Task: estimate the r2SCAN+rVV10 result for the hexagonal MoC(10-10)/tetragonal RbAgO(110) interface.
Answer: d_min (film–substrate) 2.19 Å and potential step due to the interface dipole 2.61 eV

Q: What does r2SCAN+rVV10 give for the cubic TiN(100)/orthorhombic P(010) interface?
A: The d_min (film–substrate) is 2.76 Å and the potential step due to the interface dipole is -1.56 eV.

Task: estimate the r2SCAN+rVV10 result for the tetragonal HfSiS(001)/cubic GeTe(110) interface.
Answer: d_min (film–substrate) 3.23 Å and potential step due to the interface dipole 0.139 eV

Q: What does r2SCAN+rVV10 give for the cubic VIr3(100)/cubic MgIn2S4(100) interface?
A: The d_min (film–substrate) is 2.33 Å and the potential step due to the interface dipole is 0.117 eV.

Task: estimate the r2SCAN+rVV10 result for the cubic Fe(110)/rhombohedral KNdTe2(0001) interface.
Answer: d_min (film–substrate) 3.39 Å and potential step due to the interface dipole 2.67 eV

Task: estimate the r2SCAN+rVV10 result for the cubic Cu(111)/cubic InAs(110) interface, coincidence cell 2.
Answer: d_min (film–substrate) 2.43 Å and potential step due to the interface dipole 0.540 eV

Task: estimate the r2SCAN+rVV10 result for Cmcm NbB(010) on I4/mcm Nb5Si3(100).
Answer: d_min (film–substrate) 2.53 Å

Q: What does r2SCAN+rVV10 give for Pm-3n W(110) on P2/c Lu2WO6(001)?
A: The d_min (film–substrate) is 1.88 Å.

Task: estimate the r2SCAN+rVV10 result for the cubic Pd(111)/triclinic In4Sn3O12(001) interface.
Answer: d_min (film–substrate) 2.05 Å and potential step due to the interface dipole -0.303 eV

Q: What does r2SCAN+rVV10 give for the rhombohedral Bi(0001)/tetragonal Pd4Se(100) interface?
A: The d_min (film–substrate) is 2.65 Å and the contact potential is -0.655 eV.

Task: estimate the r2SCAN+rVV10 result for Im-3m Na(111) on P63/mmc Na3P(10-10), fit 3.
Answer: d_min (film–substrate) 2.85 Å and potential step due to the interface dipole 0.917 eV

Q: What does r2SCAN+rVV10 give for the cubic Ba3SnO(110)/orthorhombic ScAlN2(110) [wurtzite (10-10)] interface?
A: The d_min (film–substrate) is 1.98 Å and the potential step due to the interface dipole is -0.300 eV.

Task: estimate the r2SCAN+rVV10 result for the orthorhombic ZrSi(010)/cubic ZrO2(111) interface, coincidence cell 2.
Answer: d_min (film–substrate) 1.80 Å and potential step due to the interface dipole 0.469 eV

Task: estimate the r2SCAN+rVV10 result for the cubic Al(100)/tetragonal CaHBr(001) interface.
Answer: d_min (film–substrate) 3.73 Å and potential step due to the interface dipole 0.165 eV

Q: What does r2SCAN+rVV10 give for I41md NbP(001) on P4/mmm K2PtCl4(001)?
A: The d_min (film–substrate) is 2.42 Å and the potential step due to the interface dipole is 2.67 eV.

Task: estimate the r2SCAN+rVV10 result for the cubic Ta(110)/orthorhombic GeF2(101) interface.
Answer: d_min (film–substrate) 2.11 Å and potential step due to the interface dipole 1.20 eV

Q: What does r2SCAN+rVV10 give for I4/mcm CuAl2(211) on I41/amd SrCu2O2(100)?
A: The d_min (film–substrate) is 1.71 Å and the potential step due to the interface dipole is 1.10 eV.

Q: What does r2SCAN+rVV10 give for Pm-3n V3Sn(100) on P41212 SiO2(001)?
A: The d_min (film–substrate) is 2.00 Å.

Task: estimate the r2SCAN+rVV10 result for the cubic Ni3Ge(100)/tetragonal Sr3SiO5(100) interface.
Answer: d_min (film–substrate) 1.95 Å and potential step due to the interface dipole 2.93 eV

Task: estimate the r2SCAN+rVV10 result for Pm-3m K3OI(100) on P-43m Cu3TaS4(100).
Answer: d_min (film–substrate) 1.79 Å

Task: estimate the r2SCAN+rVV10 result for Fm-3m Au(110) on Pbcm PbO(100), fit 2.
Answer: d_min (film–substrate) 2.81 Å and potential step due to the interface dipole 1.31 eV

Task: estimate the r2SCAN+rVV10 result for P-421c Pd4Se(100) on Pmc21 InGaN2(010) [wurtzite (10-10)], fit 2.
Answer: d_min (film–substrate) 2.04 Å and potential step due to the interface dipole -0.0239 eV

Q: What does r2SCAN+rVV10 give for the cubic Ti3AlN(100)/tetragonal YPO4(110) interface, coincidence cell 2?
A: The d_min (film–substrate) is 2.10 Å and the potential step due to the interface dipole is 0.270 eV.

Task: estimate the r2SCAN+rVV10 result for the cubic Fe(111)/monoclinic BaO2H2(001) interface.
Answer: d_min (film–substrate) 2.03 Å and potential step due to the interface dipole 2.99 eV

Q: What does r2SCAN+rVV10 give for the cubic TiN(100)/hexagonal GaS(0001) interface?
A: The d_min (film–substrate) is 2.79 Å and the potential step due to the interface dipole is -1.09 eV.

Task: estimate the r2SCAN+rVV10 result for Fd-3m YPt2(110) on F-43m ZnS(110).
Answer: d_min (film–substrate) 2.31 Å and potential step due to the interface dipole -0.401 eV

Task: estimate the r2SCAN+rVV10 result for Pnma Ni2Si(101) on Ia-3 Dy2O3(110).
Answer: d_min (film–substrate) 1.67 Å and potential step due to the interface dipole 2.47 eV

Q: What does r2SCAN+rVV10 give for the cubic Al(110)/monoclinic Zn3Mo2O9(001) interface?
A: The d_min (film–substrate) is 1.82 Å and the potential step due to the interface dipole is 0.153 eV.

Q: What does r2SCAN+rVV10 give for I4/mmm TaNi2(112) on Pm-3m KZnF3(100)?
A: The d_min (film–substrate) is 1.93 Å and the potential step due to the interface dipole is -1.40 eV.

Task: estimate the r2SCAN+rVV10 result for the tetragonal Ni3P(110)/SiC(110) (F-43m) interface.
Answer: d_min (film–substrate) 1.91 Å and potential step due to the interface dipole -0.296 eV

Task: estimate the r2SCAN+rVV10 result for Pbcn AlTaO4(010) on Fd-3m Si(111).
Answer: d_min (film–substrate) 1.77 Å

Task: estimate the r2SCAN+rVV10 result for the tetragonal ZnCN2(110)/cubic Si(111) interface.
Answer: d_min (film–substrate) 1.84 Å